| Compound | System | Method | Remark | Result |
|---|---|---|---|---|
| reaction Al(CH3CH(CH2)CH3)3Cl* + NiCl* → Al(CH3CH(CH2)CH3)2Cl* + Ni(CH3CH(CH2)CH3)Cl* on Al-terminated NiAl(100) | - | harmonic transition-state theory on RPBE//rev-vdW-DF2 | - | log10 of the site-normalized forward rate constant in s⁻¹ at unit coverages, 200 °C 4.5; log10 of the site-normalized forward rate constant in s⁻¹ at unit coverages, 300 °C 6.0; log10 of the site-normalized forward rate constant in s⁻¹ at unit coverages, 400 °C 7.0; log₁₀(k_−1/s⁻¹), reverse step, per site with θ = 1 for each reacting adsorbate, T = 300 °C -0.2 |
| the reaction CH3CH(CH3)OH* → CH3CH(CH2)OH* + H* on Mo(110) precovered with 1.7 C6H6 per nm² | 1.75 nm² cell | harmonic transition-state theory on RPBE//rev-vdW-DF2 | may be too fast, as any rise to the separated fragments isn't counted; the reactant is unbound in this method, so this means little | lg(k_fwd/s⁻¹) at 200 °C 1.3; lg(k_fwd/s⁻¹) at 300 °C 3.2; lg(k_fwd/s⁻¹) at 400 °C 4.6 |
| the reaction cyclo[C(CH2CH3)CH2CH2CH2CH]* → cyclo[C(CH2CH3)CH2CH2CHCH]* + H* on Co/Si-terminated CoSi2(110) | - | harmonic transition-state theory on optB88-vdW//rev-vdW-DF2 | the same calculation in rev-vdW-DF2 missed its lab check on barriers | lg(k_fwd/s⁻¹) at 200 °C 4.6; lg(k_fwd/s⁻¹) at 300 °C 6.1; lg(k_fwd/s⁻¹) at 400 °C 7.2; log₁₀(k_−1/s⁻¹), reverse step, per site with θ = 1 for each reacting adsorbate, T = 300 °C 9.0; log10 of the reaction probability per gas-surface collision at 300 °C -1.4 |
| H2O* + Cl* → HCl* + OH* on Al-terminated D0₂₃-ZrAl3(110) | - | harmonic transition-state theory on r2SCAN+rVV10//rev-vdW-DF2 | the same calculation in rev-vdW-DF2 missed its lab check on barriers | log10 of the site-normalized forward rate constant in s⁻¹ at unit coverages, 200 °C 4.3; log10 of the site-normalized forward rate constant in s⁻¹ at unit coverages, 300 °C 5.7; log10 of the site-normalized forward rate constant in s⁻¹ at unit coverages, 400 °C 6.6; log₁₀(k_−1/s⁻¹), reverse step, per site with θ = 1 for each reacting adsorbate, T = 300 °C 8.9 |
| reaction Ru(EtCp)* → Ru(cyclo[C(CH2CH2)CHCHCHCH])* + H* on Al/Ru-terminated RuAl(110) | - | harmonic transition-state theory on optB88-vdW//rev-vdW-DF2 | the same calculation in rev-vdW-DF2 missed its lab check on barriers | lg(k_fwd/s⁻¹) at 200 °C 5.6; lg(k_fwd/s⁻¹) at 300 °C 6.8; lg(k_fwd/s⁻¹) at 400 °C 7.6; log₁₀(k_−1/s⁻¹), reverse step, per site with θ = 1 for each reacting adsorbate, T = 300 °C 8.7 |
| the reaction C2H6* → 2 CH3* on Sc/Si-terminated ScSi(010) (axes c < a < b) | - | harmonic transition-state theory on r2SCAN+rVV10//rev-vdW-DF2 | the same calculation in rev-vdW-DF2 missed its lab check on barriers | lg(k_fwd/s⁻¹) at 200 °C -10.8; lg(k_fwd/s⁻¹) at 300 °C -6.7; lg(k_fwd/s⁻¹) at 400 °C -3.9; log₁₀(k_−1/s⁻¹), reverse step, per site with θ = 1 for each reacting adsorbate, T = 300 °C -9.5; log10 of the reaction probability per gas-surface collision at 300 °C -18.0 |
| reaction Rh(acac)2* + H* → Rh(acac)* + Hacac* on Al/Rh-terminated RhAl(110) | Hacac: acetylacetone (enol), acac: acetylacetonate | harmonic transition-state theory on RPBE//rev-vdW-DF2 | the saddle is only one stage's, and another may be higher; a lower path, on which other bonds change too, may exist; the barrier may be far too high, as the path may not begin at the reactant's lowest pose; DFT didn't follow the whole path | log10 of the site-normalized forward rate constant in s⁻¹ at unit coverages, 200 °C -0.3; log10 of the site-normalized forward rate constant in s⁻¹ at unit coverages, 300 °C 2.2; log10 of the site-normalized forward rate constant in s⁻¹ at unit coverages, 400 °C 4.0; log₁₀(k_−1/s⁻¹), reverse step, per site with θ = 1 for each reacting adsorbate, T = 300 °C 2.7 |
| the reaction Ti(N(CH3)2)2Cl2* → Ti(N(CH3)2)Cl2* + N(CH3)2* on Si-terminated C54-TiSi2(111) precovered with 8.8 Si per nm² | 1.36 nm² cell | harmonic transition-state theory on rev-vdW-DF2 | this method missed its lab check on clean surfaces' barriers; DFT didn't follow the whole path; may be too fast, as any rise to the separated fragments isn't counted | lg(k_fwd/s⁻¹) at 200 °C 9.0; lg(k_fwd/s⁻¹) at 300 °C 9.5; lg(k_fwd/s⁻¹) at 400 °C 9.9; log10 of the reaction probability per gas-surface collision at 300 °C -2.8 |
| reaction Ru(CH2CHCHCH2)(PhEt)* → Ru(cyclo[C(CHCH3)CHCHCHCHCH])(CH2CHCHCH2)* + H* on Ru(0001) precovered with 7.5 CO per nm² | 1.59 nm² cell, PhEt: ethylbenzene | harmonic transition-state theory on RPBE//rev-vdW-DF2 | an adsorbate's ring lies on the surface, and has nearly left its metal; an adsorbed state may be short-lived; may be too fast, as any rise to the separated fragments isn't counted; the reactant is unbound in this method, so this means little | lg(k_fwd/s⁻¹) at 200 °C 6.2; lg(k_fwd/s⁻¹) at 300 °C 7.5; lg(k_fwd/s⁻¹) at 400 °C 8.4 |
| reaction Ni(dmap)2* → Ni(CH3N(CH3)CH2C(CH3)O)(dmap)* + H* on Ni/Si-terminated NiSi(111) precovered with 3.9 I per nm² | 1.54 nm² cell, dmap: 1-dimethylamino-2-propoxide | harmonic transition-state theory on r2SCAN+rVV10//rev-vdW-DF2 | the same calculation in rev-vdW-DF2 missed its lab check on clean surfaces' barriers; the saddle has no imaginary mode on a rigid slab; may be too fast, as any rise to the separated fragments isn't counted | lg(k_fwd/s⁻¹) at 200 °C -8.1; lg(k_fwd/s⁻¹) at 300 °C -4.2; lg(k_fwd/s⁻¹) at 400 °C -1.5 |
| *N2O → *N2 + *O on CO*-precovered Ir(111), 7.8 CO* nm⁻² | surface cell area 1.03 nm² | harmonic transition-state theory on optB88-vdW//rev-vdW-DF2 | the same calculation in rev-vdW-DF2 missed its lab check on clean surfaces' barriers; the layer rearranges into a higher form than its reference, and a lower one may exist | lg(k_fwd/s⁻¹) at 200 °C 13.0; lg(k_fwd/s⁻¹) at 300 °C 13.1; lg(k_fwd/s⁻¹) at 400 °C 13.1 |
| reaction dmap* → CH3CHCH2N(CH3)CH3* + O* on Al-terminated Ni2Al3(10-11) | dmap: 1-dimethylamino-2-propoxide | harmonic transition-state theory on optB88-vdW//rev-vdW-DF2 | the same calculation in rev-vdW-DF2 missed its lab check on barriers | lg(k_fwd/s⁻¹) at 200 °C 1.6; lg(k_fwd/s⁻¹) at 300 °C 3.7; lg(k_fwd/s⁻¹) at 400 °C 5.2; log₁₀(k_−1/s⁻¹), reverse step, per site with θ = 1 for each reacting adsorbate, T = 300 °C -11.3 |
| SiHCl3* dissociation into SiCl3* and H* on Si-terminated NiSi2(111) with 8.7 preadsorbed Cl atoms per nm² | surface cell area 1.15 nm² | harmonic transition-state theory on rev-vdW-DF2 | this method missed its lab check on clean surfaces' barriers; the surface itself rearranges; the barrier may be too high, as the path starts above the reactants' lowest state; the layer rearranges into a higher form than its reference, and a lower one may exist; may be too fast, as any rise to the separated fragments isn't counted | lg(k_fwd/s⁻¹) at 200 °C -14.5; lg(k_fwd/s⁻¹) at 300 °C -9.8; lg(k_fwd/s⁻¹) at 400 °C -6.4 |
| reaction of adsorbed Pt(cod) with adsorbed O to give adsorbed Pt and adsorbed cyclo[CH(O)CH2CH2CHCHCH2CH2CH] on Pt(111) | cod: 1,5-cyclooctadiene | harmonic transition-state theory on RPBE//rev-vdW-DF2 | the saddle is only one stage's, and another may be higher; DFT didn't follow the whole path | log10 of the site-normalized forward rate constant in s⁻¹ at unit coverages, 200 °C -23.2; log10 of the site-normalized forward rate constant in s⁻¹ at unit coverages, 300 °C -17.1; log10 of the site-normalized forward rate constant in s⁻¹ at unit coverages, 400 °C -12.9; log₁₀(k_−1/s⁻¹), reverse step, per site with θ = 1 for each reacting adsorbate, T = 300 °C 2.4 |
| the reaction MoBr4* → MoBr3* + Br* on Si-terminated Mo3Si(110) precovered with 8.9 Si per nm² | 1.35 nm² cell | harmonic transition-state theory on RPBE//rev-vdW-DF2 | an adsorbed state may be short-lived; the saddle has no imaginary mode on a rigid slab; may be too fast, as any rise to the separated fragments isn't counted | lg(k_fwd/s⁻¹) at 200 °C 12.2; lg(k_fwd/s⁻¹) at 300 °C 12.2; lg(k_fwd/s⁻¹) at 400 °C 12.2 |
| reaction Rh(acac)(cod)* + O* → Rh(acac)* + cyclo[CH(O)CH2CH2CHCHCH2CH2CH]* on Rh(211) | acac: acetylacetonate, cod: 1,5-cyclooctadiene | harmonic transition-state theory on rev-vdW-DF2 | this method missed its lab check on barriers; the barrier may be far too high, as the path may not begin at the reactant's lowest pose; only an estimate, as no saddle converged | log10 of the site-normalized forward rate constant in s⁻¹ at unit coverages, 200 °C -8.2; log10 of the site-normalized forward rate constant in s⁻¹ at unit coverages, 300 °C -4.4; log10 of the site-normalized forward rate constant in s⁻¹ at unit coverages, 400 °C -1.8; log₁₀(k_−1/s⁻¹), reverse step, per site with θ = 1 for each reacting adsorbate, T = 300 °C -2.6 |
| breakdown of Hf(HCl)(NH2)Cl already adsorbed on Hf/N-terminated HfN(100) into Hf(NH2)Cl* and HCl* | - | harmonic transition-state theory on RPBE//rev-vdW-DF2 | freeing the products takes more than this barrier; a reactant or product has no intact minimum; further bonds break past the saddle | lg(k_fwd/s⁻¹) at 200 °C 12.1; lg(k_fwd/s⁻¹) at 300 °C 12.2; lg(k_fwd/s⁻¹) at 400 °C 12.2 |
| reaction CN* → C* + N* on Al/Cu-terminated θ-CuAl2(101) | - | harmonic transition-state theory on optB88-vdW//rev-vdW-DF2 | the same calculation in rev-vdW-DF2 missed its lab check on barriers; the saddle has no imaginary mode on a rigid slab; the surface itself rearranges | lg(k_fwd/s⁻¹) at 200 °C -1.5; lg(k_fwd/s⁻¹) at 300 °C 0.9; lg(k_fwd/s⁻¹) at 400 °C 2.6 |
| SiH2I2* → SiHI2* + H* step on PtSi(011) with Si termination, axes b < a < c, and 6.3 I per nm² preadsorbed | surface cell area 1.58 nm² | harmonic transition-state theory on RPBE//rev-vdW-DF2 | the surface itself rearranges; the reactant is unbound in this method, so this means little | lg(k_fwd/s⁻¹) at 200 °C -21.0; lg(k_fwd/s⁻¹) at 300 °C -15.1; lg(k_fwd/s⁻¹) at 400 °C -11.0 |
| the reaction MoH* → Mo* + H* on Mo/Si-terminated tetragonal MoSi2(110) | - | harmonic transition-state theory on r2SCAN+rVV10//rev-vdW-DF2 | the same calculation in rev-vdW-DF2 missed its lab check on barriers | lg(k_fwd/s⁻¹) at 200 °C 9.2; lg(k_fwd/s⁻¹) at 300 °C 10.0; lg(k_fwd/s⁻¹) at 400 °C 10.6; log₁₀(k_−1/s⁻¹), reverse step, per site with θ = 1 for each reacting adsorbate, T = 300 °C 13.1 |
| the reaction MoOBr* → MoO* + Br* on Si-terminated Mo5Si3(110) | - | harmonic transition-state theory on r2SCAN+rVV10//rev-vdW-DF2 | the same calculation in rev-vdW-DF2 missed its lab check on barriers; the barrier may be too low, as DFT didn't follow the whole path | lg(k_fwd/s⁻¹) at 200 °C -1.4; lg(k_fwd/s⁻¹) at 300 °C 1.2; lg(k_fwd/s⁻¹) at 400 °C 3.0; log₁₀(k_−1/s⁻¹), reverse step, per site with θ = 1 for each reacting adsorbate, T = 300 °C 3.0 |
| reaction Cu(cyclo[CH2CH2CHCHCH2CHCHCH])* → Cu* + cyclo[CH2CH2CHCHCH2CHCHCH]* on Al/Cu-terminated η2-CuAl(001) (axes b < c < a) | - | harmonic transition-state theory on optB88-vdW//rev-vdW-DF2 | the same calculation in rev-vdW-DF2 missed its lab check on barriers; the saddle has no imaginary mode on a rigid slab | lg(k_fwd/s⁻¹) at 200 °C 10.0; lg(k_fwd/s⁻¹) at 300 °C 10.2; lg(k_fwd/s⁻¹) at 400 °C 10.3; log₁₀(k_−1/s⁻¹), reverse step, per site with θ = 1 for each reacting adsorbate, T = 300 °C 9.3 |